DFT results

Calculations on RuCl4 adsorbed on Ru(0001) precovered with 5.9 Cl per nm² (1.02 nm² cell) with r2SCAN+rVV10//rev-vdW-DF2 (remark: the same calculation in rev-vdW-DF2 missed its lab check on clean surfaces; an adsorbed state may be short-lived; it may split as it lands; may be bound too weakly, as this method favours another spin) yield an E_ads − E_ads(clean surface), positive if weaker of 3.64 eV. With optB88-vdW//rev-vdW-DF2, we obtain for Rh(acac)(CO)2 adsorbed on Rh(211) precovered with 7.3 CO per nm² (1.78 nm² cell, acac: acetylacetonate) (remark: the same calculation in rev-vdW-DF2 missed its lab check on clean surfaces; an adsorbed state may be short-lived; it binds differently on the clean surface) an E_ads − E_ads(clean surface), positive if weaker of 1.68 eV.